DFT results

1. S substituting for Ti at the coincidence interface of C54 TiSi2(001) with Ti-terminated TiN(111), substituting for Ti 0.6 Å from the interface plane, one solute atom per 1.38 nm², matched at 7:19 surface cells, rotated by 4.2°, TiN strained by -3.1% and -3.6%, with a the shortest axis and c the longest: r2SCAN (remark: not checked against measurements; an idealized interface, with no sites tried inside the TiN; may not be fully relaxed; the host has moments that may be an artifact; the interface was relaxed in a higher electronic state; the solute relaxes over 1 Å off that site) solute segregation energy, referenced to a substitutional site in bulk TiSi2 (negative values favour segregation) -2.69 eV
2. Si substituting for Ti at the asymmetric 82° grain boundary (-1 3 -2)/(-1 0 1) in C54 TiSi2, lowest arrangement found, 9.93 antisite atoms per nm², with a the shortest axis and c the longest: r2SCAN (remark: not checked against measurements; a lower structure may exist) mean energy of segregation per antisite defect from a substitutional lattice site in bulk TiSi2 (negative if exothermic) -1.99 eV
3. Ti substituting for Si at the coincidence interface of C54 TiSi2(001) with Ta-terminated WC-type TaN(0001), substituting on the most open Si site, one antisite atom per 1.38 nm², matched at 7:19 surface cells, rotated by 4.2°, TaN strained by -1.2% and -1.8%, with a the shortest axis and c the longest: r2SCAN (remark: not checked against measurements; an idealized interface, with no sites tried inside the TaN; the host has moments that may be an artifact) solute segregation energy, referenced to a substitutional site in bulk TiSi2 (negative values favour segregation) -0.73 eV
4. Al substituting for Si at the coincidence interface of C54 TiSi2(001) with Si-terminated 3C-SiC(111), substituting for Si 3.3 Å from the interface plane, one solute atom per 0.59 nm², matched at 3:7 surface cells, rotated by 10.7°, SiC strained by 1.6% and 1%, with a the shortest axis and c the longest: r2SCAN (remark: not checked against measurements; an idealized interface, with no sites tried inside the SiC) solute segregation energy, referenced to a substitutional site in bulk TiSi2 (negative values favour segregation) -0.48 eV
5. Ti substituting for Si at the coincidence interface of C54 TiSi2(001) with two sheets of graphene, substituting for Si 0.8 Å from the interface plane, one antisite atom per 0.59 nm², matched at 1:4 surface cells, rotated by 0.1°, graphene strained by -2.8% and -3.4%, with a the shortest axis and c the longest: r²SCAN+rVV10 (remark: not checked against measurements; an idealized interface, with no sites tried inside the graphene) solute segregation energy, referenced to a substitutional site in bulk TiSi2 (negative values favour segregation) -1.24 eV
6. Cl substituting for Si at the coincidence interface of C54 TiSi2(001) with Ru(0001), substituting on the most open Si site, one solute atom per 0.79 nm², matched at 1:3 surface cells, rotated by 29.9°, Ru strained by 2% and 1.4%, with a the shortest axis and c the longest: r2SCAN (remark: not checked against measurements; an idealized interface, with no sites tried inside the Ru) solute segregation energy, referenced to a substitutional site in bulk TiSi2 (negative values favour segregation) -0.29 eV
7. Ti substituting for Si at the metastable form of the coincidence interface of C54 TiSi2(001) with N-terminated wurtzite AlN(000-1), antisite density one per 0.79 nm², 4:9 coincidence cell, 0.1° rotation, AlN strained by 2.5% and 1.9%, cell setting with a shortest and c longest: PBEsol (remark: not checked against measurements; an idealized interface, with no sites tried inside the AlN; the clean interface may be only metastable) lowest segregation energy, referenced to a substitutional site in bulk TiSi2 (negative values favour segregation) -1.82 eV
8. Ti occupying an interfacial Si site in the coherent C54 TiSi2(001)/O-terminated α-quartz SiO2(0001) heterostructure, substituting for Si 1.3 Å from the interface plane, one antisite atom per 0.59 nm², matched at 1:1 surface cells, rotated by 0.1°, SiO2 strained by -2.9% and -3.4%, with a the shortest axis and c the longest: r2SCAN (remark: not checked against measurements; an idealized interface, with no sites tried inside the SiO2) solute segregation energy, referenced to a substitutional site in bulk TiSi2 (negative values favour segregation) -1.12 eV
9. As substituting for Si at the coincidence interface of C54 TiSi2(001) with bcc Ta(110), substituting for Si 1.1 Å from the interface plane, one solute atom per 1.18 nm², matched at 6:15 surface cells, rotated by 10.7°, Ta strained by 1.6% and 0.2%, with a the shortest axis and c the longest: r2SCAN (remark: not checked against measurements; an idealized interface, with no sites tried inside the Ta) solute segregation energy, referenced to a substitutional site in bulk TiSi2 (negative values favour segregation) -0.06 eV